Calculated properties

dolomite-type BaTi(BO3)2 (R-3) by r2SCAN with independent particles and HSE06's gap, at long wavelengths => independent-particle birefringence Δn in the long-wavelength limit 0.113, static refractive index in the independent-particle approximation 1.88
monoclinic Ac5Rh2O12 (C2/m) by DFT (r2SCAN) => bulk modulus B 127 GPa
LN-type ZnSnO3 by DFT (r2SCAN) => theoretical minimum direct energy gap 2.00 eV [experiment: band gap 3.4 eV]
orthorhombic MnNb2O6 (Pbcn) by r2SCAN+U => highest magnetic moment on any atom 4.21 μB, magnetization 0.00 T, E(lowest non-FM order) − E(FM) -1 meV per magnetic atom